Simulation summary

Q: What does DFT-r2SCAN give for an O atom (bonded to 3 In and 1 Ga; 2.85 Å from the defect) at an O vacancy holding one H (charge +1; as H on metal; the missing O was bonded to 1 In and 2 Ga; nearest metals Ga at 1.8 Å, Ga at 2.0 Å, In at 2.6 Å, In at 3.3 Å and In at 3.3 Å) in amorphous In-Ga oxide (In:Ga = 2:1) (remark: such values missed their lab check; a learned potential made the glass)?
A: The ¹⁷O C_Q is 2.19 MHz and the electric field gradient asymmetry parameter is 0.51.

Q: What does DFT-r2SCAN give for an O atom (bonded to 2 In and 2 Ga; 3.51 Å from the defect) at an O vacancy (charge +2; the missing O was bonded to 3 In and 1 Ga; nearest metals In at 2.3 Å, In at 2.3 Å, Ga at 2.5 Å, In at 2.9 Å and Ga at 3.6 Å) in non-crystalline In-Ga oxide of metal composition In:Ga = 1:2 (remark: such values missed their lab check; a learned potential made the glass; includes a lasting rearrangement of the glass)?
A: The ¹⁷O C_Q is 4.80 MHz and the electric field gradient asymmetry parameter is 0.63.

Q: What does DFT-r2SCAN give for an O atom (bonded to 3 Ga; 3.25 Å from the defect) at an O vacancy holding one H (charge +1; as H on metal; the missing O was bonded to 2 Ga and 1 Zn; nearest metals Ga at 1.6 Å, Zn at 1.9 Å, Ga at 2.1 Å, Zn at 3.4 Å and Zn at 3.7 Å) in amorphous Ga-Zn oxide (Ga:Zn = 2:1) (remark: such values missed their lab check; a learned potential made the glass)?
A: The ¹⁷O C_Q is 3.71 MHz and the electric field gradient asymmetry parameter is 0.76.

Q: What does HSE06 on r²SCAN geometries give for an O atom (bonded to 2 In and 2 Zn; 2.63 Å from the defect) at an O vacancy holding two H (charge 0; as two H on metals; the missing O was bonded to 3 In and 1 Zn; nearest metals In at 2.0 Å, In at 2.1 Å, Zn at 2.5 Å, In at 2.6 Å and Zn at 3.2 Å) in amorphous In-Ga-Zn-O (In:Ga:Zn = 2:1:3) (remark: such values missed their lab check; a learned potential made the glass)?
A: The ¹⁷O C_Q is -2.97 MHz.

Task: estimate the LAK on r²SCAN geometries result for an O atom (bonded to 4 Ga; to 3 Ga without the defect; 2.91 Å from the defect) at an O vacancy (charge 0; the missing O was bonded to 3 Ga; nearest metals Ga at 1.5 Å, Ga at 1.6 Å, Ga at 2.3 Å, Ga at 3.4 Å and Ga at 3.4 Å) in non-crystalline Ga-Zn oxide of metal composition Ga:Zn = 5:1 (remark: such values missed their lab check; a learned potential made the glass).
Answer: ¹⁷O C_Q 3.03 MHz

Task: estimate the HSE06 on r²SCAN geometries result for an O atom (bonded to 4 In; 2.64 Å from the defect) at an O vacancy holding one H (charge +1; as H on metal; the missing O was bonded to 3 In and 1 Zn; nearest metals Zn at 2.0 Å, In at 2.1 Å, In at 2.2 Å, In at 2.8 Å and In at 3.5 Å) in amorphous In-Zn oxide (In:Zn = 2:1) (remark: such values missed their lab check; a learned potential made the glass; the sign means little, as η is near 1).
Answer: ¹⁷O C_Q -2.47 MHz

Task: estimate the DFT-r2SCAN result for an O atom (bonded to 1 In and 2 Ga; 2.97 Å from the defect) at an O vacancy (charge +2; the missing O was bonded to 1 In and 2 Ga; nearest metals Ga at 2.4 Å, In at 2.5 Å, Ga at 3.4 Å, In at 3.4 Å and Ga at 3.4 Å) in amorphous In-Ga-Zn oxide (In:Ga:Zn = 2:3:1) (remark: such values missed their lab check; a learned potential made the glass; includes a lasting rearrangement of the glass).
Answer: ¹⁷O C_Q 4.58 MHz and electric field gradient asymmetry parameter 0.63

Task: estimate the LAK on r²SCAN geometries result for an O atom (bonded to 3 Ga and 1 Zn; 2.77 Å from the defect) at an O vacancy with one H 2.0 Å away (charge -1; as H on metal; the missing O was bonded to 1 In and 2 Ga; the metals nearest to the vacant site are Ga at 1.5 Å, In at 1.6 Å, Ga at 2.3 Å, Ga at 3.3 Å and Zn at 3.6 Å) in amorphous In-Ga-Zn-O (In:Ga:Zn = 1:4:1) (remark: such values missed their lab check; a learned potential made the glass; metals trap two of the electrons, and in HSE06 such forms are almost never as stable as charge +1).
Answer: ¹⁷O C_Q -3.24 MHz

Q: What does LAK on r²SCAN geometries give for an O atom (bonded to 3 In and 1 Zn; 3.77 Å from the defect) at an O vacancy (charge 0; the missing O was bonded to 3 In; nearest metals In at 1.7 Å, In at 1.9 Å, In at 2.0 Å, In at 3.6 Å and Zn at 3.7 Å) in amorphous In-Ga-Zn-O (In:Ga:Zn = 3:1:1) (remark: such values missed their lab check; a learned potential made the glass)?
A: The ¹⁷O C_Q is -1.88 MHz.

Task: estimate the HSE06 on r²SCAN geometries result for an O atom (bonded to 1 Ga and 3 Zn; 3.18 Å from the defect) at an O vacancy holding one H (charge +1; as H on metal; the missing O was bonded to 1 Ga and 3 Zn; nearest metals Ga at 1.8 Å, Zn at 2.0 Å, Zn at 2.3 Å, Zn at 3.1 Å and Ga at 3.4 Å) in non-crystalline Ga-Zn oxide of metal composition Ga:Zn = 1:2 (remark: such values missed their lab check; a learned potential made the glass; includes a lasting rearrangement of the glass).
Answer: ¹⁷O C_Q -2.32 MHz

Q: What does LAK on r²SCAN geometries give for an O atom (bonded to 2 In and 2 Zn; 3.06 Å from the defect) at interstitial H (charge -1; as H on metal; nearest metals Zn at 1.6 Å, Zn at 1.7 Å, Zn at 2.7 Å, In at 2.9 Å and Zn at 3.2 Å) in non-crystalline In-Zn oxide of metal composition In:Zn = 1:3 (remark: such values missed their lab check; a learned potential made the glass; usually not the lowest form at this charge; includes a lasting rearrangement of the glass)?
A: The ¹⁷O C_Q is 1.27 MHz.

Q: What does LAK on r²SCAN geometries give for an O atom (bonded to 2 Ga and 1 Zn; 2.78 Å from the defect) at an O vacancy (charge +2; the missing O was bonded to 2 Ga and 1 Zn; nearest metals Zn at 1.6 Å, Ga at 2.2 Å, Ga at 2.6 Å, Zn at 3.2 Å and Ga at 3.3 Å) in non-crystalline Ga-Zn oxide of metal composition Ga:Zn = 1:1 (remark: such values missed their lab check; a learned potential made the glass; includes a lasting rearrangement of the glass)?
A: The ¹⁷O C_Q is 4.21 MHz.

Task: estimate the LAK on r²SCAN geometries result for an O atom (bonded to 3 Ga; 2.91 Å from the defect) at an O vacancy (charge +2; the missing O was bonded to 3 Ga; nearest metals Ga at 1.9 Å, Ga at 2.2 Å, Ga at 2.9 Å, Ga at 3.0 Å and Ga at 3.2 Å) in Ga2O3 in the amorphous phase (remark: such values missed their lab check; a learned potential made the glass; includes a lasting rearrangement of the glass).
Answer: ¹⁷O C_Q 5.86 MHz

Q: What does DFT-r2SCAN give for an O atom (bonded to 4 In; 3.58 Å from the defect) at interstitial H (charge +1; as a hydroxyl; nearest metals Zn at 2.4 Å, In at 2.5 Å, Zn at 2.5 Å, Ga at 2.6 Å and Zn at 2.7 Å) in amorphous In-Ga-Zn oxide (In:Ga:Zn = 3:2:1) (remark: such values missed their lab check; a learned potential made the glass; the sign means little, as η is near 1)?
A: The ¹⁷O C_Q is 2.39 MHz and the electric field gradient asymmetry parameter is 0.93.

Q: What does HSE06 on r²SCAN geometries give for an O atom (bonded to 1 In and 3 Zn at 1.86 to 2.09 Å) in non-crystalline In-Zn oxide of metal composition In:Zn = 1:1 (quenched structure 6, no defects) (remark: such values missed their lab check; a learned potential made the glass)?
A: The ¹⁷O C_Q is 1.45 MHz.

Task: estimate the LAK on r²SCAN geometries result for an O atom (bonded to 2 In and 2 Zn; 2.77 Å from the defect) at an O vacancy holding two H (charge 0; as two H on metals; the missing O was bonded to 1 In and 3 Zn; nearest metals Zn at 1.9 Å, Zn at 2.0 Å, In at 2.1 Å, Zn at 2.7 Å and Zn at 2.9 Å) in non-crystalline In-Zn oxide of metal composition In:Zn = 1:2 (remark: such values missed their lab check; a learned potential made the glass; the sign means little, as η is near 1).
Answer: ¹⁷O C_Q 2.63 MHz

Q: What does LAK on r²SCAN geometries give for an O atom (bonded to 4 In; 3.23 Å from the defect) at two interstitial H from a split H2 (charge 0; as one H on metal and a hydroxyl; the metals nearest to either H are In at 1.8 Å, Zn at 2.3 Å, In at 2.6 Å, In at 2.8 Å and In at 3.2 Å) in amorphous In-Zn oxide (In:Zn = 5:1) (remark: such values missed their lab check; a learned potential made the glass)?
A: The ¹⁷O C_Q is 3.04 MHz.

Q: What does LAK on r²SCAN geometries give for an O atom (bonded to 3 Ga; 3.51 Å from the defect) at an O vacancy (charge 0; the missing O was bonded to 1 In and 2 Ga; nearest metals Ga at 1.4 Å, In at 1.7 Å, Ga at 2.6 Å, Ga at 3.5 Å and Ga at 3.5 Å) in non-crystalline In-Ga oxide of metal composition In:Ga = 1:5 (remark: such values missed their lab check; a learned potential made the glass; includes a lasting rearrangement of the glass)?
A: The ¹⁷O C_Q is 5.02 MHz.

Q: What does HSE06 on r²SCAN geometries give for an O atom (bonded to 2 In and 1 Ga; 3.62 Å from the defect) at interstitial H (charge -1; as H on metal; nearest metals In at 1.7 Å, In at 2.0 Å, In at 3.0 Å, In at 3.3 Å and In at 3.4 Å) in amorphous In-Ga oxide (In:Ga = 3:1) (remark: such values missed their lab check; a learned potential made the glass; usually not the lowest form at this charge)?
A: The ¹⁷O C_Q is 5.52 MHz.

Task: estimate the DFT-r2SCAN result for an O atom (bonded to 2 In, 1 Ga and 1 Zn; 3.69 Å from the defect) at interstitial H (charge +1; as a hydroxyl; nearest metals Zn at 2.5 Å, Zn at 2.6 Å, In at 2.8 Å, In at 2.8 Å and In at 3.2 Å) in amorphous In-Ga-Zn-O (In:Ga:Zn = 2:1:2) (remark: such values missed their lab check; a learned potential made the glass; includes a lasting rearrangement of the glass; the sign means little, as η is near 1).
Answer: ¹⁷O C_Q 2.12 MHz and electric field gradient asymmetry parameter 0.92

Task: estimate the DFT-r2SCAN result for an O atom (bonded to 2 In, 1 Ga and 1 Zn; 2.63 Å from the defect) at interstitial H (charge +1; as a hydroxyl; nearest metals Ga at 2.4 Å, In at 2.5 Å, In at 2.5 Å, Zn at 2.7 Å and Ga at 2.9 Å) in amorphous In-Ga-Zn oxide (In:Ga:Zn = 1:3:2) (remark: such values missed their lab check; a learned potential made the glass).
Answer: ¹⁷O C_Q -2.71 MHz and electric field gradient asymmetry parameter 0.43